Computed values

O3(a) → O2(a) + O(a) on the Ru(0001) surface with a preadsorbed oxygen density of 5.9 atoms/nm², 1.02 nm² cell / r2SCAN+rVV10//rev-vdW-DF2 (remark: the same calculation in rev-vdW-DF2 missed its lab check on clean surfaces' barriers; no saddle, as the path falls straight to the products; a reactant or product has no intact minimum) / peak energy of the proposed pathway relative to the adsorbed products at infinite separation: 2.70 eV / E_max of the proposed path vs. gas-phase reactant: -3.50 eV